- rearranged form of bare monoclinic HfO2(001), then modified (added HCl: 5.7 per nm²), recoil ejection of HfCl from the surface, kick along the outward normal to the group HfCl as a whole, which has 5 Hf-O and 1 Hf-Cl bonds to the surface and whose Hf lies 2.21 Å below the highest atom, 1.06 nm² cell at 0 K, one trajectory after a recoil of 15.44 eV, the departing fragment being the kicked atoms with any ligands that hung on them, less any that have broken away: r²SCAN molecular dynamics (remark: may be off, as the trajectory didn't conserve energy well) magnetic moment within the departing fragment's atomic spheres (at 162.95 fs) 0.00 μB, magnetic moment within the departing fragment's atomic spheres (at 220.01 fs) 0.00 μB, magnetic moment within the departing fragment's atomic spheres (at 279.72 fs) 0.00 μB, magnetic moment within the departing fragment's atomic spheres (at 339.57 fs) 0.00 μB
- rearranged form of amorphous InGaZnO4 with OH, then modified (OH replaced by Br: 6.9 per nm²), recoil ejection of InBr from the surface, kick along the outward normal to the group InBr as a whole, which has 3 In-O and 2 In-Br bonds to the surface and whose In lies 1.83 Å below the highest atom, 1.16 nm² cell at 0 K, one trajectory after a recoil of 8.896 eV, the departing fragment being the kicked atoms with any ligands that hung on them, less any that have broken away: r²SCAN molecular dynamics (remark: a learned potential made the glass) magnetic moment within the departing fragment's atomic spheres (at 197.04 fs) 0.18 μB, magnetic moment within the departing fragment's atomic spheres (at 248.04 fs) 0.34 μB, magnetic moment within the departing fragment's atomic spheres (at 305.03 fs) 0.45 μB, magnetic moment within the departing fragment's atomic spheres (at 374.03 fs) 0.47 μB, magnetic moment within the departing fragment's atomic spheres (at 437.03 fs) 0.45 μB